First-principles data

1. PtZrTiS₆, free-standing 2D crystal, +1.5% biaxial strain in its plane: GLLB-SC mean electron mass 1.14 electron masses
2. SnGeSi2O8 in P3m1: PBE mean electron mass 0.68 electron masses
3. SiO₂ in Cc, +2.4% shear strain between [100] and [010]: PBEsol mean electron mass 0.56 electron masses [experimental value: SiO2 (amorphous): electron mass = 0.5 m_e (film, tunnelling effective mass, thermally grown thin oxide, Fowler-Nordheim tunnelling)]
4. GaB₅N₆ in P6̄2m: rev-vdW-DF2 (remark: doubtful) mean electron mass 1.01 electron masses
5. HfSn3O8 in C222: PBEsol mean electron mass 0.32 electron masses
6. HgZn7SeTe7 in Pm, +2% uniaxial strain along [001]: PBE mean electron mass 0.06 electron masses
7. LiAuCl₂ in R3̄m: r²SCAN mean electron mass 0.38 electron masses
8. TiSiC₂ in P3m1: r²SCAN (remark: doubtful) mean electron mass 0.95 electron masses